{"compound": "clean NiSi(010) (Pnma setting, b the shortest axis)", "system": "Si atom (bonded to 3 H, and to 2 Ni of the surface; one of 2 alike) of intact adsorbed Si2H6, adsorbed at an areal density of 0.89/nm²", "method": "r2SCAN+rVV10", "remark": "the thin slab distorts; the surface is metastable, as it has a lower form; at best metastable, as a reacted form is lower", "minimum bond distance r_min(Si–H) [Å]": 1.49, "max. Si-H bond distance [Å]": 1.63, "closest Si–Ni contact distance to the surface [Å]": 2.30, "maximum bond length r_max(Si–Ni_surf) [Å]": 2.34, "z coordinate relative to the highest non-hydrogen atom of the slab without adsorbate [Å]": 2.1}